LDA on r²SCAN+rVV10 geometries predicts that a wurtzite AlN(0001) thin-film capacitor with its top and bottom Pt(111) electrodes shorted together (8 cation planes thick, fcc Pt strained to fit the film, abrupt single-domain model, with 1/3 N removed for each outermost cation at its top interface, polarized toward the top interface) (remark: not checked against measurements; an electrode reconstructed; an electrode reconstructed in the reference capacitor) has a change in the top electron barrier on going from the stoichiometric to the off-stoichiometric interface of -1.88 eV.